Calculated properties

compound; symmetry; system; functional; remark; result
Al4AsS3; I4/mmm; under uniaxial strain of +1.2% in the [001] direction; r2SCAN+rVV10; -; "electronic density of states near the Fermi level (within about 0.2 eV) 0.317 states/eV per atom; total energy per atom referenced to zero strain 0.901 meV/atom; uniaxial tensile stress (negative in compression) 1.349 GPa"
AgIn2PSe2; I-4m2; -; PET-MAD-S 1.6 (machine-learned potential); without LO-TO splitting; highest phonon wavenumber at q = 0 (without LO–TO splitting) 309 cm-1
Ta3P5; Cmcm; +1.5% biaxial strain parallel to (010); PET-MAD-S 1.6 (machine-learned potential); -; "total energy per atom referenced to zero strain 4.420 meV/atom; average in-plane stress (σxx + σyy)/2 (tensile > 0) 2.584 GPa"
Ga2Al2BAs5; R3m; +1% biaxial strain parallel to (10-10); r2SCAN+rVV10; -; cell volume per atom 21.2 A^3/atom